DFT results

- PbSe, sheet: PW91 ionization potential 4.58 eV
- BN (boron nitride), 2D sheet, +2.4% uniaxial strain along the shortest lattice vector: HSEsol ionization potential 6.71 eV
- Hf2SnS6, 2D sheet: PBEsol ionization potential 6.52 eV
- HfTiS2Se2, 2D sheet, +0.8% equibiaxial in-plane strain: r2SCAN ionization potential 5.99 eV
- ZrTiSe4, 2D sheet, +2% equibiaxial in-plane strain: rSCAN ionization potential 5.62 eV
- GeSb2Te4, sheet, +3% biaxial strain in its plane: HSE06 (remark: doubtful: the step to a band edge, which was taken from another method's bands, may not hold here) ionization potential 5.00 eV
- Bi5SbSeTe8, sheet: r2SCAN ionization potential 5.43 eV
- GeS (germanium monosulfide), 2D sheet: PBEsol (remark: doubtful: it relaxed to a cell whose proportions differ from the given one's by over 8%) ionization potential 4.56 eV
- GaSbSe2Te, 2D sheet: LDA (remark: doubtful) ionization potential 5.32 eV
- Sb2Te3 (antimony telluride), 2D sheet: PBE ionization potential 5.02 eV
- GeSe, sheet, +0.75% biaxial strain in its plane: HSEsol ionization potential 5.29 eV
- MoS2 (molybdenum disulfide), 2D sheet, +0.75% uniaxial strain along the shortest lattice vector: revPBE ionization potential 5.80 eV